Relaxed structures from a DFT study of W on C's site in SiC (P63mc); 4H polytype, hexagonal (h) C site, W relaxed off the site, like an interstitial beside a vacancy

They can include metastable forms, forms that only their symmetry keeps from distorting, and reference structures, such as a clean host or a free molecule. Many lattices were held, and may come from another functional.

A supercell with the defect (35 C, 36 Si and 1 W atoms, charge +2), relaxed in r2SCAN:
72
Lattice="9.228 0 0 4.614 7.9917 0 0 0 10.0714" pbc="T T T"
Si 6.163 5.332 0.02
Si 9.231 5.34 0
Si 7.703 7.986 0
C 1.689 2.749 1.76
C 4.584 2.698 1.836
C 3.092 5.283 1.835
C 3.099 0.002 1.892
C 6.196 0.024 1.916
C 7.7 2.699 1.903
C 6.166 5.335 1.907
C 9.242 5.345 1.891
C 4.651 7.981 1.903
Si 9.431 1.892 2.105
Si 3.104 1.77 2.497
Si 6.049 1.845 2.453
Si 4.629 4.448 2.517
Si 7.704 4.474 2.549
Si 10.776 4.465 2.497
Si 12.313 6.978 2.453
Si 6.189 7.097 2.549
Si 9.242 7.11 2.543
W 8.075 1.109 3.666
C 3.038 1.76 4.386
C 6.079 1.766 4.388
C 4.604 4.433 4.407
C 10.734 4.415 4.384
C 7.672 4.474 4.44
C 12.259 7.044 4.389
C 6.174 7.069 4.44
C 9.216 7.096 4.423
Si 10.704 2.627 4.972
Si 4.579 2.671 5.041
Si 3.065 5.292 5.041
Si 6.138 5.318 5.065
Si 9.218 5.331 5.05
Si 7.688 7.979 5.05
Si 10.715 7.961 5.091
Si 7.601 2.784 5.19
Si 4.675 7.854 5.189
C 6.156 0.001 6.942
C 10.71 2.63 6.873
C 4.603 2.654 6.914
C 6.141 5.32 6.942
C 9.226 5.33 6.929
C 12.291 5.321 6.913
C 7.692 7.987 6.929
C 7.66 2.684 7.007
C 4.618 7.953 7.007
Si 3.058 3.54 7.49
Si 1.546 0.871 7.562
Si 4.608 0.885 7.561
Si 7.688 0.886 7.562
Si 6.119 3.564 7.59
Si 9.218 3.565 7.562
Si 4.609 6.178 7.589
Si 7.685 6.212 7.564
Si 10.762 6.211 7.561
C 1.553 0.891 9.448
C 3.096 3.562 9.361
C 9.241 3.561 9.447
C 4.624 0.888 9.454
C 7.701 0.893 9.456
C 6.149 3.561 9.47
C 4.621 6.206 9.469
C 7.693 6.216 9.454
C 10.773 6.223 9.454
Si 1.591 2.693 9.965
Si 4.606 2.673 10.028
Si 7.692 2.671 10.045
Si 3.081 5.314 10.027
Si 4.623 7.987 10.045
Si 6.169 0.008 10.063

A supercell with the defect (127 C, 128 Si and 1 W atoms, charge +2), relaxed in r2SCAN:
256
Lattice="12.304 0 0 6.152 10.6556 0 0 0 20.1428" pbc="T T T"
C 7.647 2.704 1.845
C 1.696 2.755 1.756
C 4.627 7.934 1.845
C 3.093 0 1.882
C 6.173 0.008 1.888
C 9.269 0.023 1.915
C 4.635 2.672 1.871
C 10.77 2.701 1.899
C 3.094 5.342 1.871
C 6.156 5.33 1.877
C 9.233 5.337 1.89
C 12.312 5.342 1.882
C 7.701 7.99 1.89
C 10.775 7.997 1.889
C 13.859 8.005 1.888
C 6.186 10.64 1.899
Si 12.512 1.896 2.104
Si 3.125 1.772 2.489
Si 6.146 1.782 2.513
Si 9.117 1.847 2.46
Si 4.622 4.444 2.51
Si 7.687 4.467 2.517
Si 10.772 4.483 2.539
Si 13.863 4.484 2.489
Si 6.174 7.088 2.517
Si 9.238 7.11 2.525
Si 12.314 7.119 2.52
Si 15.382 7.095 2.513
Si 16.925 9.636 2.46
Si 7.731 9.752 2.539
Si 10.785 9.769 2.52
Si 13.848 9.771 2.539
W 11.164 1.118 3.673
C 3.037 1.757 4.382
C 6.141 1.778 4.409
C 9.162 1.768 4.394
C 4.6 4.433 4.405
C 7.682 4.446 4.413
C 13.806 4.417 4.382
C 10.738 4.496 4.435
C 6.153 7.094 4.413
C 9.23 7.106 4.418
C 12.306 7.109 4.413
C 15.376 7.093 4.409
C 7.724 9.716 4.435
C 16.879 9.716 4.395
C 10.771 9.768 4.413
C 13.826 9.759 4.424
Si 6.142 0.001 5.048
Si 13.79 2.634 4.983
Si 4.589 2.663 5.037
Si 6.136 5.319 5.045
Si 12.293 5.345 5.047
Si 15.366 5.307 5.037
Si 10.766 7.992 5.046
Si 13.837 7.983 5.048
Si 9.237 10.638 5.047
Si 7.658 2.686 5.06
Si 9.202 5.355 5.059
Si 4.617 7.954 5.059
Si 7.7 7.956 5.059
Si 15.326 10.624 5.097
Si 10.678 2.802 5.193
Si 6.228 10.512 5.192
C 13.783 2.63 6.883
C 4.589 2.652 6.916
C 7.672 2.666 6.937
C 6.136 5.319 6.927
C 9.21 5.329 6.939
C 12.295 5.327 6.927
C 15.358 5.312 6.916
C 4.606 7.976 6.936
C 7.682 7.976 6.939
C 10.761 7.989 6.928
C 13.838 7.988 6.928
C 9.222 10.648 6.927
C 12.299 10.654 6.928
C 15.377 10.654 6.946
C 10.73 2.688 7.01
C 6.155 10.612 7.009
Si 3.047 3.535 7.538
Si 1.539 0.871 7.583
Si 4.605 0.879 7.564
Si 7.674 0.889 7.575
Si 10.757 0.883 7.578
Si 6.126 3.546 7.566
Si 9.186 3.57 7.607
Si 12.29 3.561 7.583
Si 4.596 6.196 7.566
Si 7.673 6.206 7.576
Si 10.754 6.215 7.568
Si 13.83 6.212 7.564
Si 6.147 8.834 7.607
Si 9.222 8.869 7.568
Si 12.297 8.875 7.565
Si 15.373 8.865 7.575
C 4.605 0.88 9.45
C 3.054 3.539 9.433
C 13.831 6.212 9.45
C 1.532 0.883 9.46
C 7.682 0.885 9.457
C 10.758 0.883 9.46
C 6.135 3.544 9.451
C 12.297 3.549 9.461
C 9.207 3.553 9.478
C 4.599 6.204 9.451
C 7.677 6.208 9.46
C 10.755 6.21 9.455
C 6.142 8.86 9.478
C 9.218 8.872 9.455
C 12.296 8.875 9.451
C 15.373 8.874 9.457
Si 4.599 2.656 10.072
Si 7.673 2.66 10.089
Si 10.755 2.662 10.086
Si 13.832 2.658 10.085
Si 6.14 5.321 10.082
Si 9.217 5.329 10.091
Si 12.296 5.328 10.083
Si 15.366 5.318 10.072
Si 7.686 7.982 10.091
Si 10.76 7.988 10.081
Si 13.834 7.988 10.08
Si 16.907 7.979 10.089
Si 9.224 10.648 10.083
Si 18.449 10.647 10.086
Si 12.297 10.65 10.08
Si 15.373 10.651 10.084
C 4.607 2.662 11.956
C 7.684 2.662 11.967
C 10.762 2.663 11.966
C 13.838 2.662 11.963
C 6.148 5.325 11.963
C 9.225 5.329 11.97
C 12.3 5.328 11.964
C 15.375 5.323 11.956
C 7.69 7.988 11.97
C 10.764 7.99 11.964
C 13.839 7.99 11.961
C 16.913 7.987 11.967
C 6.15 10.653 11.966
C 9.226 10.652 11.964
C 12.301 10.653 11.961
C 15.377 10.654 11.964
Si 3.074 1.774 12.59
Si 6.148 1.774 12.59
Si 9.225 1.776 12.593
Si 12.302 1.775 12.593
Si 4.611 4.438 12.587
Si 7.688 4.44 12.594
Si 10.765 4.441 12.594
Si 13.839 4.439 12.59
Si 6.151 7.102 12.594
Si 9.229 7.105 12.598
Si 12.303 7.105 12.593
Si 15.377 7.102 12.59
Si 7.69 9.766 12.594
Si 10.766 9.767 12.593
Si 13.84 9.767 12.592
Si 16.916 9.766 12.593
C 3.081 1.778 14.481
C 6.158 1.777 14.48
C 9.233 1.779 14.484
C 12.308 1.779 14.484
C 4.618 4.443 14.478
C 7.695 4.443 14.485
C 10.771 4.444 14.486
C 13.846 4.444 14.481
C 6.157 7.108 14.485
C 9.234 7.108 14.489
C 12.309 7.109 14.485
C 15.384 7.109 14.48
C 7.695 9.771 14.486
C 10.772 9.771 14.485
C 13.847 9.771 14.485
C 16.923 9.771 14.484
Si 0.005 0.002 15.099
Si 3.082 0.002 15.101
Si 6.157 0.003 15.103
Si 9.232 0.003 15.101
Si 1.543 2.667 15.096
Si 4.621 2.665 15.092
Si 7.695 2.666 15.1
Si 10.77 2.667 15.099
Si 3.08 5.334 15.092
Si 6.156 5.331 15.098
Si 9.232 5.331 15.104
Si 12.309 5.333 15.101
Si 4.618 7.995 15.1
Si 7.695 7.994 15.104
Si 10.772 7.995 15.106
Si 13.847 7.995 15.103
C 0.008 0.004 16.992
C 3.087 0.002 16.991
C 6.162 0.004 16.995
C 9.237 0.005 16.994
C 1.55 2.671 16.988
C 4.628 2.664 16.976
C 7.7 2.667 16.993
C 10.774 2.669 16.992
C 3.084 5.34 16.976
C 6.161 5.333 16.985
C 9.236 5.333 16.994
C 12.311 5.336 16.991
C 4.622 7.998 16.993
C 7.699 7.996 16.994
C 10.775 7.997 16.996
C 13.85 7.999 16.995
Si 1.55 0.889 17.602
Si 4.624 0.892 17.613
Si 7.699 0.891 17.616
Si 10.775 0.893 17.607
Si 3.1 3.566 17.581
Si 6.159 3.558 17.602
Si 9.236 3.559 17.61
Si 12.311 3.562 17.602
Si 4.623 6.218 17.602
Si 7.697 6.219 17.616
Si 10.772 6.222 17.618
Si 13.85 6.222 17.613
Si 6.162 8.882 17.61
Si 9.237 8.882 17.618
Si 12.311 8.884 17.62
Si 15.387 8.885 17.616
C 1.554 0.895 19.505
C 4.626 0.892 19.514
C 7.704 0.893 19.523
C 10.78 0.895 19.516
C 3.123 3.579 19.462
C 6.16 3.561 19.496
C 9.237 3.561 19.516
C 12.319 3.562 19.505
C 4.627 6.217 19.496
C 7.698 6.22 19.517
C 10.773 6.221 19.517
C 13.852 6.223 19.514
C 6.164 8.882 19.516
C 9.237 8.882 19.517
C 12.313 8.884 19.52
C 15.392 8.888 19.523
Si 1.604 2.702 20.024
Si 0.014 0.001 20.103
Si 6.164 0.003 20.136
Si 9.247 0.01 20.125
Si 4.634 2.671 20.116
Si 7.686 2.68 20.102
Si 10.774 2.675 20.103
Si 3.093 5.341 20.116
Si 6.161 5.333 20.125
Si 9.237 5.339 20.138
Si 12.312 5.343 20.129
Si 4.626 7.98 20.102
Si 7.705 7.993 20.138
Si 10.776 7.997 20.138
Si 13.85 8 20.136
Si 9.245 10.654 20.129

A supercell with the defect (35 C, 36 Si and 1 W atoms, charge +2), relaxed in HSE06 with r2SCAN's correction to the forces for the k-mesh:
72
Lattice="9.2062 0 0 4.6031 7.9728 0 0 0 10.0483" pbc="T T T"
Si 6.147 5.32 0.021
Si 9.208 5.328 0.001
Si 7.684 7.968 0.002
C 1.691 2.747 1.754
C 4.573 2.695 1.831
C 3.087 5.269 1.83
C 3.096 0.003 1.888
C 6.192 0.031 1.922
C 7.686 2.692 1.907
C 6.154 5.324 1.904
C 9.223 5.336 1.888
C 4.641 7.966 1.907
Si 9.419 1.894 2.101
Si 3.102 1.769 2.493
Si 6.037 1.852 2.45
Si 4.623 4.442 2.512
Si 7.691 4.468 2.546
Si 10.754 4.46 2.492
Si 12.293 6.96 2.451
Si 6.18 7.085 2.546
Si 9.228 7.1 2.54
W 8.062 1.113 3.646
C 3.035 1.763 4.376
C 6.076 1.77 4.379
C 4.599 4.43 4.398
C 10.714 4.409 4.375
C 7.661 4.471 4.431
C 12.24 7.038 4.38
C 6.166 7.06 4.431
C 9.201 7.087 4.415
Si 10.673 2.62 4.956
Si 4.572 2.669 5.03
Si 3.06 5.285 5.029
Si 9.199 5.323 5.04
Si 7.674 7.966 5.04
Si 6.127 5.31 5.054
Si 10.695 7.948 5.079
Si 7.586 2.781 5.174
Si 4.666 7.841 5.173
C 6.144 0.003 6.928
C 4.593 2.649 6.898
C 10.683 2.624 6.853
C 6.128 5.309 6.928
C 9.206 5.319 6.915
C 12.263 5.311 6.898
C 7.675 7.97 6.915
C 7.643 2.679 6.99
C 4.607 7.937 6.99
Si 1.54 0.868 7.546
Si 4.597 0.881 7.545
Si 7.67 0.883 7.546
Si 3.047 3.53 7.469
Si 9.194 3.556 7.546
Si 7.666 6.196 7.547
Si 10.735 6.197 7.545
Si 6.103 3.555 7.573
Si 4.596 6.163 7.573
C 3.085 3.551 9.335
C 1.544 0.886 9.428
C 4.61 0.883 9.435
C 7.679 0.888 9.438
C 9.214 3.549 9.428
C 4.606 6.189 9.449
C 7.67 6.198 9.433
C 10.743 6.206 9.435
C 6.13 3.549 9.45
Si 1.587 2.688 9.94
Si 6.155 0.01 10.046
Si 4.592 2.667 10.003
Si 7.673 2.665 10.026
Si 3.072 5.301 10.003
Si 4.61 7.969 10.026

A supercell with the defect (35 C, 36 Si and 1 W atoms, charge +2), relaxed in PBEsol with r2SCAN's correction to the forces for the k-mesh:
72
Lattice="9.2371 0 0 4.6185 7.9995 0 0 0 10.0796" pbc="T T T"
Si 6.168 5.338 0.022
Si 9.239 5.346 0.002
Si 7.71 7.994 0.002
C 4.586 2.708 1.833
C 1.703 2.76 1.762
C 3.098 5.283 1.833
C 3.107 0.004 1.895
C 6.212 0.03 1.928
C 7.712 2.698 1.917
C 6.175 5.343 1.91
C 9.254 5.354 1.894
C 4.653 7.994 1.917
Si 9.449 1.9 2.089
Si 3.113 1.775 2.504
Si 6.052 1.858 2.457
Si 4.64 4.457 2.521
Si 10.791 4.476 2.503
Si 12.332 6.979 2.457
Si 9.259 7.124 2.55
Si 7.718 4.483 2.555
Si 6.202 7.109 2.555
W 8.076 1.109 3.646
C 3.046 1.77 4.392
C 6.096 1.778 4.392
C 4.616 4.446 4.412
C 10.751 4.424 4.391
C 7.689 4.488 4.444
C 6.19 7.085 4.444
C 9.234 7.112 4.43
C 12.281 7.062 4.392
Si 10.7 2.624 4.968
Si 4.588 2.678 5.046
Si 3.071 5.304 5.046
Si 6.147 5.329 5.071
Si 9.233 5.342 5.057
Si 7.701 7.994 5.057
Si 10.734 7.977 5.097
Si 7.613 2.79 5.189
Si 4.683 7.87 5.189
C 10.717 2.632 6.875
C 4.609 2.657 6.921
C 9.237 5.337 6.937
C 12.305 5.329 6.92
C 7.702 7.997 6.938
C 6.165 0.004 6.951
C 7.67 2.687 7.014
C 6.149 5.327 6.95
C 4.623 7.964 7.013
Si 3.056 3.541 7.488
Si 1.546 0.871 7.571
Si 4.613 0.885 7.569
Si 7.696 0.887 7.569
Si 6.123 3.567 7.597
Si 9.226 3.568 7.57
Si 4.612 6.184 7.596
Si 7.692 6.217 7.572
Si 10.772 6.218 7.569
C 3.095 3.563 9.36
C 1.55 0.888 9.46
C 4.626 0.885 9.466
C 7.705 0.891 9.467
C 6.152 3.561 9.481
C 9.244 3.562 9.459
C 4.622 6.21 9.48
C 7.695 6.219 9.463
C 10.779 6.227 9.465
Si 1.592 2.696 9.971
Si 4.607 2.676 10.032
Si 3.082 5.317 10.032
Si 6.176 0.01 10.077
Si 7.7 2.672 10.06
Si 4.625 7.997 10.06
